DFT results

* methylated amorphous SiO₂ with 2.8 Si-CH₃/nm² and 1.4 OH/nm² (model of SiOCH), reaction OH* + BuPO3H2 → O2P(OH)Bu* + H2O (BuPO3H2 = butylphosphonic acid), in-plane cell area 1.45 nm², pressure of the gas 10 Pa: transition-state theory on rev-vdW-DF2//r²SCAN+rVV10 (remark: this method missed its lab check on sticking probabilities; one patch of a glass that a learned potential made; the slab may have a lower form) Arrhenius activation energy of the reaction from the adsorbed state (250 °C) 0.81 eV, log10 of the rate constant of the reaction from the adsorbed state in s⁻¹ (250 °C) 4.0, log10 of the reverse rate constant in s⁻¹ (250 °C) 7.8, log10 of the reaction probability per collision (250 °C) -4.9
* m-hafnium oxide, point defect Re_Hf, spin magnetic moments of 2 and 3 μB in charge states -1 and -2, respectively: HISS (remark: a lower electronic state was found; one charge is never the lowest (negative U); the spin is unsure; one vibration describes it poorly; the host also self-traps holes; such values missed their lab check) emission width at 0 K (hole capture at charge -2) 0.43 eV
* In₃Pt₂ (P-3m1), at the r2SCAN equilibrium geometry: LAK ballistic conductance per area (across the (0001) plane) 0.292 ×10¹⁵ S/m², ballistic conductance per area (across the (10-10) plane) 0.433 ×10¹⁵ S/m², ballistic conductance per area (across the (11-20) plane) 0.426 ×10¹⁵ S/m², ballistic conductance per area (across the (10-11) plane) 0.397 ×10¹⁵ S/m²
* clean (100)-oriented TiN surface, C atom (bonded to 3 H and N; one of 6 alike) of intact adsorbed HfCp(NMe2)3, adsorbed at an areal density of 0.86/nm²: r²SCAN ΔSCF on r²SCAN+rVV10 geometries (remark: not checked against measurements) initial-state part of the C 1s shift (relative to C bonded to 3 H and N in gaseous HfCp(NMe2)3, after adding the adsorbate-free surface's work function) 0.39 eV
* C₂F₃ + Br channel of gas-phase C₂F₃Br dissociation, parent molecule: bromotrifluoroethylene: CCSD(T)//ωB97X-D3(BJ) (remark: not checked against measurements) bond dissociation energy at 0 K 3.47 eV
* gas-phase dissociative ionization e⁻ + GaMePh → GaMe⁺ + Ph + 2 e⁻: r²SCAN-D4//ωB97X-D3(BJ) (remark: not checked against measurements) thermochemical threshold energy at 0 K 9.58 eV
* the reaction SiFCH3* → CH3* + SiF* on Si-terminated C49-TiSi2(021) (axes a < c < b): rev-vdW-DF2 (remark: not checked against measurements) reaction energy (each species adsorbed separately) -0.43 eV
* freestanding ZrO₂ membrane with (011) faces and 4 cation layers, derived from the monoclinic P21/c polymorph, uncovered surfaces: r²SCAN+rVV10 (remark: not checked against measurements) spacing between cation layers 1 and 2 (counted from the surface, mean of both faces) 1.219 Å, spacing between cation layers 2 and 3 (counted from the surface, mean of both faces) 2.407 Å
* reaction Al(acac)(CH3)* → Al(CH3)* + acac* on Ru(10-15), acac: acetylacetonate: optB88-vdW//rev-vdW-DF2 (remark: the same calculation in rev-vdW-DF2 missed its lab check; the saddle is mainly another motion than the bond's breaking) activation barrier from the adsorbed reactant 0.97 eV
* a-ZrO₂ on a-Al₂O₃, O atom (bonded to 3 Al at 1.75 to 2.04 Å; 3.5 Å from the defect's centre; 3.3 Å into the amorphous Al2O3 from the interface) at interstitial H (charge -1; 2.0 Å into the amorphous Al2O3 from the interface) in a stack: HSE06 ΔSCF (remark: atoms' shifts narrowly missed their lab check; one small model of the interface; includes a wider rearrangement of the stack; includes this model's interface dipole) core-level O 1s binding-energy shift (relative to the mean line inside the amorphous ZrO2 without the defect) 0.45 eV
* underdense amorphous InGaZnO₄ of density 5.24 g/cm³, O vacancy holding one H (charge 0; as H on metal; the missing O was bonded to 1 In, 1 Ga and 1 Zn; nearest metals Ga at 1.7 Å, Zn at 1.9 Å, Zn at 2.9 Å, In at 3.1 Å and In at 3.6 Å): HSE (remark: not checked against measurements; a learned potential made the glass; it may ionize in a larger cell) energy relative to the mean of the two neighbouring charge states (positive if this form is never stable) 0.00 eV
* HNMe2 adsorbed on a free monolayer of WSe2, not dissociated, surface concentration 0.66E14 cm-2: r²SCAN+rVV10 shortest nonbonded distance from adsorbate N to surface Se 3.27 Å
* neutral Li atom interacting with a neutral O atom in vacuum, zero of energy at infinitely separated atoms, lowest electronic state obtained: scalar-relativistic LDA (remark: not checked against measurements) interaction energy (0.05 Å apart) 5099.7 eV, interaction energy (0.07 Å apart) 3283.4 eV, interaction energy (0.1 Å apart) 1994.0 eV, interaction energy (0.125 Å apart) 1424.6 eV, interaction energy (0.15 Å apart) 1060.0 eV, interaction energy (0.2 Å apart) 628.9 eV
* gallium zinc oxide (amorphous, 1 Ga per 2 Zn), Zn atom (bonded to 4 O; 3.25 Å from the defect) at interstitial H (charge -1; as H on metal; nearest metals Zn at 1.7 Å, Zn at 1.7 Å, Zn at 2.8 Å, Ga at 2.8 Å and Zn at 3.1 Å): LAK on r²SCAN geometries (remark: such values missed their lab check; a learned potential made the glass; usually not the lowest form at this charge) quadrupole coupling C_Q of ⁶⁷Zn 26.3 MHz
* the reaction Al(CH3)I* → Al(CH3)* + I* on Al-terminated Al3Ti(110): harmonic transition-state theory on RPBE//rev-vdW-DF2 log10 of the forward rate constant in s⁻¹ (200 °C) 11.9, log10 of the forward rate constant in s⁻¹ (300 °C) 12.0, log10 of the forward rate constant in s⁻¹ (400 °C) 12.0, log10 of the backward rate constant in s⁻¹ (300 °C, per site at unit coverages) 11.7
* bare (110)-oriented molybdenum surface, C atom (in C5MoO5; bonded to O and Mo; one of 2 alike) of the adsorbed product of the step Mo(CO)6 → Mo(CO)5* + CO*, adsorbed at an areal density of 0.89/nm²: PBEsol ΔSCF on r²SCAN+rVV10 geometries (remark: not checked against measurements; the product may have lower forms) core-level C 1s binding-energy shift (relative to C bonded to O and Mo in gaseous hexacarbonylmolybdenum, after adding the adsorbate-free surface's work function) -2.86 eV
* gas-phase dissociation TaCpCl4 → TaCl4 + Cp: r²SCAN-D4//ωB97X-D3(BJ) (remark: not checked against measurements) bond dissociation energy at 0 K 2.74 eV
* As in place of one Si atom 1.5 Å below the Si-terminated CoSi2(111) surface: BEEF-vdW on rescaled rev-vdW-DF2 geometries (remark: the same calculation in rev-vdW-DF2 missed its lab check on pure metals; the thin clean slab is slightly more stable with its upper planes slid) substitution energy (As taken from gaseous AsH3 minus 3/2 H2, Si returned to solid Si) 0.07 eV, segregation energy (from the like site 6.1 Å deep, negative if this site is favored) -0.04 eV
* nickel monosilicide (NiSi) (Pnma), point defect Fᵢ, energetically most favorable site, F supplied by HF precursor, H₂ given off: PBEsol on rescaled r²SCAN geometries (remark: not checked against measurements) solution energy (without zero-point energy) 3.65 eV, solution energy (with zero-point energy from r2SCAN) 3.60 eV
* amorphous In-Ga-Zn oxide (In:Ga:Zn = 1:1:4), Zn atom (bonded to 4 O and 1 H; to 5 O without the defect; 2.21 Å from the defect) at an O vacancy holding two H (charge 0; as two H on metals; the missing O was bonded to 2 Ga and 1 Zn; nearest metals Zn at 1.9 Å, Ga at 1.9 Å, Ga at 2.1 Å, Ga at 3.0 Å and Ga at 3.1 Å): HSE06 on r²SCAN geometries (remark: such values missed their lab check; a learned potential made the glass; includes a lasting rearrangement of the glass) quadrupole coupling C_Q of ⁶⁷Zn 20.0 MHz
* aluminum (Al) (Fm-3m), H_i–H_i defect pair, supercell size: 108 sites: PBEsol on rescaled r²SCAN geometries (remark: not checked against measurements; takes r2SCAN's k-mesh correction, which is too large for this functional) binding energy (of the most stable configuration found, positive if they attract) 0.066 eV
* surface reaction H₂O(ads) + F(ads) → HF(ads) + OH(ads) on Ir(111) bearing 13.6 preadsorbed F per nm², 1.03 nm² of surface per periodic cell: rev-vdW-DF2 (remark: this method missed its lab check on clean surfaces' barriers; the barrier may be too low, as DFT didn't follow the whole path) activation barrier from the separately adsorbed reactants 0.62 eV
* formation of Mo(NH₂)I* and HI* from Mo(NH₂)I₂* and H* on the (001) facet of β-Mo₂N terminated by both molybdenum and nitrogen: harmonic transition-state theory on r²SCAN+rVV10//rev-vdW-DF2 (remark: the same calculation in rev-vdW-DF2 missed its lab check on barriers; the program warned about an electronic state; the barrier may be far too high, as the path may not begin at the reactant's lowest pose; probably too high; only an estimate, as no saddle converged) log10 of the forward rate constant in s⁻¹ (200 °C, per site at unit coverages) -11.9, log10 of the forward rate constant in s⁻¹ (300 °C, per site at unit coverages) -7.3, log10 of the forward rate constant in s⁻¹ (400 °C, per site at unit coverages) -4.1, log10 of the backward rate constant in s⁻¹ (300 °C, per site at unit coverages) 10.5
* TiO₂ (anatase, (101) surface, no adsorbates), ordered monolayer of the amine C12H27N (R-NH2 → RNH2*, R = dodecyl), molecular coverage 5.17 nm⁻², 2 per periodic cell: optB88-vdW on rev-vdW-DF2 geometries (remark: not checked against measurements) reaction energy per molecule (from the uncoated surface and the gas, negative if favourable) -2.51 eV